Formula, Space group, Method, Result
C6H4BF3N2Se, P-1, r2SCAN+rVV10, electron effective mass m* along a direction tilted 14° from the reciprocal axis a* 1.4 m_0; conduction-band effective mass at 11° from [1−1−1] 6.3 m_0; conduction-band effective mass at 2° from [01−1] 45 m_0
zirconium platinum indium antimonide Zr2Pt2InSb, #122, r2SCAN meta-GGA, in-plane (ab) electron effective mass 1.0 m_0; effective mass of electrons along the crystallographic c axis 0.82 m_0